{"compound": "CoAuSn4", "space_group": "R-3m", "method": "PBEsol", "heat of formation [eV per atom]": -0.14}
{"compound": "Sc4Pt2AuAg", "space_group": "R-3m", "method": "r2SCAN", "heat of formation [eV per atom]": -0.97}
{"compound": "ZrGaSe", "space_group": "P4/nmm", "method": "HSE06", "remark": "doubtful: it includes the strain energy of another functional's geometry", "heat of formation [eV per atom]": -1.08}
{"compound": "SrMg2Sb2O8", "space_group": "P-3", "method": "MS2", "heat of formation [eV per atom]": -2.12}
{"compound": "Sr2AlInBi4", "space_group": "Pmma", "method": "r2SCAN", "heat of formation [eV per atom]": -0.40}
{"compound": "Cu2Ga6AsP3Te4", "space_group": "Fmm2", "method": "LDA", "remark": "doubtful: it includes the strain energy of another functional's geometry", "heat of formation [eV per atom]": -0.22}
{"compound": "MoPdRh7", "space_group": "Imm2", "method": "HSE06", "remark": "doubtful: it includes the strain energy of another functional's geometry", "heat of formation [eV per atom]": -0.16}
{"compound": "Cu2ZnGeS2Se2", "space_group": "Pmn21", "method": "SevenNet-l3i5 (machine-learned potential)", "heat of formation [eV per atom]": -0.41}
{"compound": "W2Te5Se", "space_group": "P1", "method": "PET-OMAD-S (machine-learned potential)", "remark": "doubtful: it includes the strain energy of another functional's geometry", "heat of formation [eV per atom]": -0.01}
{"compound": "IrPtGe2", "space_group": "P21/m", "method": "r2SCAN", "heat of formation [eV per atom]": -0.45}
{"compound": "HfNbZr2Ti4As4", "space_group": "Amm2", "method": "SCAN", "remark": "doubtful: it includes the strain energy of another functional's geometry", "heat of formation [eV per atom]": -0.96}
{"compound": "CsLaIn2I6", "space_group": "R3", "method": "WC", "remark": "doubtful: it includes the strain energy of another functional's geometry", "heat of formation [eV per atom]": -1.22}
{"compound": "HfRh3Ge2", "space_group": "P63/mmc", "method": "PET-MAD-S 1.6 (machine-learned potential)", "heat of formation [eV per atom]": -0.79}
{"compound": "Zr2TiSi2", "space_group": "P4/mbm", "method": "HSE06", "remark": "doubtful: it includes the strain energy of another functional's geometry", "heat of formation [eV per atom]": -0.93}
{"compound": "MgAg2TiS4", "space_group": "I-4", "method": "PBEsol", "heat of formation [eV per atom]": -0.84}
{"compound": "WPtAu", "space_group": "P4/nmm", "method": "BLYP", "remark": "doubtful: it includes the strain energy of another functional's geometry", "heat of formation [eV per atom]": -0.05}
{"compound": "SrGaAlSe4", "space_group": "P4/nbm", "method": "r²SCAN+D3(BJ)-ATM", "heat of formation [eV per atom]": -1.35}
{"compound": "CdAt2", "space_group": "P-3m1", "system": "two-dimensional crystal, 1 layer", "method": "PBEsol", "remark": "doubtful: it includes the strain energy of another functional's geometry", "heat of formation [eV per atom]": -0.57}
{"compound": "TiSi2C3", "space_group": "Imm2", "method": "HSE06", "heat of formation [eV per atom]": -0.18}
{"compound": "MnNi4Si4Ge2", "space_group": "C2", "method": "HSE06", "remark": "doubtful: it includes the strain energy of another functional's geometry", "heat of formation [eV per atom]": -0.23}
{"compound": "RbK2Cl3", "space_group": "Immm", "method": "r2SCAN", "heat of formation [eV per atom]": -2.22}
{"compound": "Zr4Au4AlGa3", "space_group": "P-43m", "method": "HSE06", "heat of formation [eV per atom]": -0.64}
{"compound": "TiAu3Zn2", "space_group": "P4/mmm", "method": "PBEsol", "heat of formation [eV per atom]": -0.32}
{"compound": "Pb4SSeTe2", "space_group": "C2/m", "method": "PBEsol", "heat of formation [eV per atom]": -0.45}
{"compound": "Ti2IrO5", "space_group": "C2/m", "method": "PBEsol", "remark": "doubtful", "heat of formation [eV per atom]": -2.17}
{"compound": "Mg3MnO4", "space_group": "I4/mmm", "method": "r²SCAN+rVV10", "remark": "not the ground state; doubtful: it includes the strain energy of another functional's geometry", "heat of formation [eV per atom]": -2.72}
{"compound": "Hf4Zr2C3O2", "space_group": "C2", "method": "MACE-MPA-0 (machine-learned potential)", "heat of formation [eV per atom]": -1.57}
{"compound": "HgPbO3", "space_group": "R-3", "method": "MS1", "remark": "doubtful: it includes the strain energy of another functional's geometry", "heat of formation [eV per atom]": -0.57}
{"compound": "Ba2PdO3", "space_group": "Immm", "method": "MACE-MPA-0 (machine-learned potential)", "heat of formation [eV per atom]": -2.06}
{"compound": "La4Ru4AlGa", "space_group": "C2", "method": "MACE-MPA-0 (machine-learned potential)", "heat of formation [eV per atom]": -0.43}
{"compound": "Sc2ZrCoCu2Al3", "space_group": "Amm2", "method": "PBEsol", "heat of formation [eV per atom]": -0.49}
{"compound": "Zr2TaTe6", "space_group": "C2/m", "method": "SevenNet-0 (machine-learned potential)", "remark": "doubtful: it includes the strain energy of another functional's geometry", "heat of formation [eV per atom]": -0.71}